Co1 Ni1 Si2 [P4/mmm], under biaxial strain of -1.2% in the (100) plane
functional: GFN1-xTB (tight binding)
softest optical mode frequency at q = 0 (negative if unstable): 64.52 cm⁻¹

Co1 O4 Si1 Tl2 [Pc]
functional: r²SCAN
largest local spin magnetic moment μ<sub>spin</sub>: 2.650 Bohr magnetons

C4 Nb1 Ta2 Ti1 [P2/m], uniaxially strained by -0.8% along [010]
functional: PBE
atomic volume: 11.0 Å³ per atom

La3Si2 [P4/mbm], -0.8% biaxial strain in the (001) plane
functional: SevenNet-l3i5 (machine-learned potential)
atomic volume: 27.8 Å³ per atom

gray selenium
functional: r2SCAN+D3(BJ)
computed band gap E<sub>g</sub>: 1.08 eV
observed: band gap 1.85 eV (300 K)

Ni2AlAs [Pmc21]
functional: r2SCAN+rVV10
computed band gap E<sub>g</sub>: 0.00 eV

TiCo2Al [P4/mmm]
functional: rSCAN
magnetization M: 0.25 μB per atom
observed: TiCo2Al (L2_1, Fm-3m): saturation moment per atom 0.175 μB

Lu1 Ni3 O7 Sr2 [Pmm2]
functional: r²SCAN
computed band gap on the k-point mesh, which may exceed the true gap (0 if below 0.1 eV): 0.00 eV